Computed values

According to PET-OMat-S (machine-learned potential), ZrNbGaC (space group P$\bar{6}$m2, #187) has an atomic volume of 15.8 Å3/atom.